Simulation summary

Formula & Case & Method & Remark & Result \\
\hline
pristine α-Al₂O₃(0001) & reaction HfCl3* → HfCl2* + Cl* (further dissociation; following HfCl4 → HfCl3* + Cl*; the grafted Hf is bonded to three O of the surface), 1.37 nm² slab cell & ωB97M-V//r2SCAN+rVV10 & not checked against measurements; the initial surface has a lower form & E_rxn 1.25 eV; reaction energy to the product, at the best site found -0.43 eV \\
α-cristobalite SiO₂(101) precovered with 4.9 F/nm², with a further 3.7 HF/nm² adsorbed & reaction HF(g) → HF(surface, split or whole), lateral cell area of 1.63 nm² & rev-vdW-DF2//r2SCAN+rVV10 & not checked against measurements; a rebuilt layer, which a real surface needn't reach & average reaction energy from zero to this coverage -0.50 eV; coverage-averaged reaction energy, 2.5 nm⁻² → this coverage -0.54 eV \\